DFT results

* Pt3Ru5 (No. 187): PBEsol elastic constant C33 521.4 GPa, elastic constant C44 50.42 GPa, Poisson's ratio (Hill average) 0.351, longitudinal speed of sound in a polycrystal 5.329 km/s, transverse speed of sound in a polycrystal 2.552 km/s, elastic Debye temperature 354.6 K
* LaSi2NbO8 (No. 119): PBE elastic constant C33 410.0 GPa, elastic constant C44 46.08 GPa, Poisson's ratio (Hill average) 0.336, longitudinal speed of sound in a polycrystal 7.265 km/s, transverse speed of sound in a polycrystal 3.607 km/s, elastic Debye temperature 524.6 K